[r2SCAN+rVV10] CrTiV2O10 in P-4m2: volume = 12.6 Å³ per atom
[r2SCAN with HSE06 band edges] MgTa2O6 in Pbcn, N on O's site, site 8d at 0.24 0.37 0.42, in the growth that favours it most: formation energy with Fermi level at valence band top (charge +3) = -2.04 eV, formation energy with Fermi level at valence band top (charge +2) = -1.03 eV, formation energy with Fermi level at valence band top (charge 0) = 2.24 eV, formation energy with Fermi level at valence band top (charge -1) = 4.52 eV